Formula; Symmetry; Method; Result
orthorhombic HfPd3Pt4; Immm; r²SCAN; "Drude plasma energy ħΩ_p 4.44 eV; v_F,rms 4.45 ×10⁵ m/s; λ × ρ_0 13.2 ×10⁻¹⁶ Ω m²; ω_p,min 3.14 eV; largest principal plasma frequency 5.05 eV; resistivity × MFP along the best axis 10.2 ×10⁻¹⁶ Ω m²"
monoclinic Ca2Cu2Ga; C2/c; r²SCAN; "Drude plasma energy ħΩ_p 3.58 eV; v_F,rms 4.14 ×10⁵ m/s; λ × ρ_0 17.4 ×10⁻¹⁶ Ω m²; ω_p,min 2.91 eV; largest principal plasma frequency 4.56 eV; resistivity × MFP along the best axis 11.5 ×10⁻¹⁶ Ω m²"
tetragonal ordered Mg0.2Zn0.8Rh; P4/mmm; r²SCAN; "Drude plasma energy ħΩ_p 6.72 eV; v_F,rms 7.14 ×10⁵ m/s; λ × ρ_0 8.00 ×10⁻¹⁶ Ω m²; ω_p,min 5.81 eV; largest principal plasma frequency 7.13 eV; resistivity × MFP along the best axis 7.05 ×10⁻¹⁶ Ω m²"
orthorhombic LiIrB; Fddd; r²SCAN; "Drude plasma energy ħΩ_p 2.14 eV; v_F,rms 4.97 ×10⁵ m/s; λ × ρ_0 55.4 ×10⁻¹⁶ Ω m²; ω_p,min 1.82 eV; largest principal plasma frequency 2.52 eV; resistivity × MFP along the best axis 42.2 ×10⁻¹⁶ Ω m²"
hexagonal ordered Ba0.5Sr0.5In2; P-6m2; r²SCAN; "Drude plasma energy ħΩ_p 0.94 eV; v_F,rms 4.20 ×10⁵ m/s; λ × ρ_0 262 ×10⁻¹⁶ Ω m²; ω_p,min 0.71 eV; largest principal plasma frequency 1.04 eV; resistivity × MFP along the best axis 218 ×10⁻¹⁶ Ω m²"
tetragonal Ru2NbAl; P4/mmm; r²SCAN; "Drude plasma energy ħΩ_p 3.87 eV; v_F,rms 5.56 ×10⁵ m/s; λ × ρ_0 21.2 ×10⁻¹⁶ Ω m²; ω_p,min 2.68 eV; largest principal plasma frequency 4.35 eV; resistivity × MFP along the best axis 17.3 ×10⁻¹⁶ Ω m²"
tetragonal ScZr2AuN; P4/mmm; r²SCAN; "Drude plasma energy ħΩ_p 3.19 eV; v_F,rms 4.70 ×10⁵ m/s; λ × ρ_0 23.9 ×10⁻¹⁶ Ω m²; ω_p,min 2.34 eV; largest principal plasma frequency 3.54 eV; resistivity × MFP along the best axis 19.8 ×10⁻¹⁶ Ω m²"
MnAu4; Immm; r²SCAN; "Drude plasma energy ħΩ_p 6.82 eV; v_F,rms 10.9 ×10⁵ m/s; λ × ρ_0 12.1 ×10⁻¹⁶ Ω m²; ω_p,min 6.63 eV; largest principal plasma frequency 6.92 eV; resistivity × MFP along the best axis 11.7 ×10⁻¹⁶ Ω m²"
cubic MgCoIrGa; F-43m; r²SCAN; "Drude plasma energy ħΩ_p 4.85 eV; v_F,rms 7.13 ×10⁵ m/s; λ × ρ_0 15.1 ×10⁻¹⁶ Ω m²"
monoclinic CrFe5; C2/m; r²SCAN; "Drude plasma energy ħΩ_p 4.35 eV; v_F,rms 3.99 ×10⁵ m/s; λ × ρ_0 11.4 ×10⁻¹⁶ Ω m²; ω_p,min 3.89 eV; largest principal plasma frequency 4.67 eV; resistivity × MFP along the best axis 10.1 ×10⁻¹⁶ Ω m²"
trigonal Ca3Pd4Bi2As2; P-3m1; r²SCAN; "Drude plasma energy ħΩ_p 3.20 eV; v_F,rms 5.83 ×10⁵ m/s; λ × ρ_0 29.0 ×10⁻¹⁶ Ω m²; ω_p,min 0.97 eV; largest principal plasma frequency 3.86 eV; resistivity × MFP along the best axis 20.0 ×10⁻¹⁶ Ω m²"
orthorhombic Hf4CuN2; Cmcm; r²SCAN; "Drude plasma energy ħΩ_p 3.42 eV; v_F,rms 4.33 ×10⁵ m/s; λ × ρ_0 19.1 ×10⁻¹⁶ Ω m²; ω_p,min 2.71 eV; largest principal plasma frequency 4.10 eV; resistivity × MFP along the best axis 13.4 ×10⁻¹⁶ Ω m²"
AgTe2; P63/mmc; r2SCAN+rVV10; "Drude plasma energy ħΩ_p 3.90 eV; v_F,rms 6.19 ×10⁵ m/s; λ × ρ_0 20.6 ×10⁻¹⁶ Ω m²; ω_p,min 3.76 eV; largest principal plasma frequency 4.17 eV; resistivity × MFP along the best axis 18.2 ×10⁻¹⁶ Ω m²"
tetragonal CaNi4Ir2; I4/mmm; r²SCAN; "Drude plasma energy ħΩ_p 3.80 eV; v_F,rms 3.37 ×10⁵ m/s; λ × ρ_0 12.4 ×10⁻¹⁶ Ω m²; ω_p,min 2.99 eV; largest principal plasma frequency 5.05 eV; resistivity × MFP along the best axis 8.17 ×10⁻¹⁶ Ω m²"
cubic CuNiCo4Se8; F-43m; r²SCAN; "Drude plasma energy ħΩ_p 2.64 eV; v_F,rms 2.93 ×10⁵ m/s; λ × ρ_0 22.3 ×10⁻¹⁶ Ω m²"
BaCu3S3; R-3; r²SCAN; "Drude plasma energy ħΩ_p 2.13 eV; v_F,rms 2.42 ×10⁵ m/s; λ × ρ_0 28.3 ×10⁻¹⁶ Ω m²; ω_p,min 1.06 eV; largest principal plasma frequency 2.50 eV; resistivity × MFP along the best axis 20.8 ×10⁻¹⁶ Ω m²"